First-principles data

Q: What does r2SCAN+U+rVV10 give for Cs2FeCl6 (Fm-3m)?
A: The net spin moment is 0.44 Bohr magnetons per atom.